## La2Pt3ZnGa4 (P-4m2)
r2SCAN results
bulk resistivity times mean free path along the axis where the product is largest: 34.5 ×10⁻¹⁶ Ω m²

## CaPt4P6 (C2/c)
r²SCAN + SOC results
magnitude of the valence-band spin splitting: 0.00 meV
k-linear spin-splitting coefficient of the valence band: 0.00 eV Å
spin-splitting energy ΔE (CB): 0.00 meV
k-linear conduction-band spin-splitting coefficient: 0.00 eV Å

## C5H3ClCuN2O2 (Pbcm)
r²SCAN+rVV10 results
energy above the ground-state hull: 200 meV/atom
E_coh: 5.09 eV per atom
calculated density: 2.33 g/cm³

## Li3CeU2S6 (C2/m)
r2SCAN results
V/N: 22 Å3/atom